Computed values

Experiment gives TiO2 (anatase, I41/amd) a band gap of 3.2 eV. cubic titanium(IV) oxide (Fm$\bar{3}$m) was studied in LDA+U, where its theoretical bandgap energy equals 1.06 eV.